Task: estimate the r2SCAN result for Sr [Im-3m, no. 229].
Answer: bulk modulus B0 11 GPa
Experiment gives Sr (Fm-3m) a bulk modulus of 11.6 GPa (300 K).

Task: estimate the PET-OMAD-S (machine-learned potential) result for InGa4N3As2 [R3m, no. 160].
Answer: bulk modulus B0 101 GPa